Simulation summary

When a neutral Y monovacancy in yttrium selenide fluoride (YSeF) (P4/nmm, tetragonal) (supercell of 24 atoms) is calculated with DFT-HSE06, the theoretical HOMO-LUMO energy gap ΔE_HL is 0.000 eV.
When Pb at the Sb position (site 2 of 2) in MgSb4Te7 (P-3m1, trigonal) (1 out of 12) is calculated with DFT (LDA), the theoretical HOMO-LUMO energy gap ΔE_HL is 0.000 eV.